Calculations on orthorhombic Ba3Y in Cmmm, orthorhombic with HISS yield a D(E) averaged from about 0.2 eV below to about 0.2 eV above E_F of 1.017 states/eV per atom and an average Fermi velocity of 2.438 10⁵ m/s.
With PET-MAD-S 1.6+D3(BJ) (machine-learned potential), we obtain for monoclinic ordered In1.5Ga0.5NAs in Cm, monoclinic (+1% (010) biaxial strain) a volume of 19.9 Å³ per atom.
Calculations on tetragonal Mg3Sc2Fe in P4/mmm, tetragonal with DFT (LDA) yield a volume of 19.1 Å³ per atom.
With DFT (r2SCAN), we obtain for orthorhombic Y2Ir2Li in Immm, orthorhombic an electron-phonon coupling strength λ of 0.252 and a mean free path of electrons at room temperature of 11.07 nm.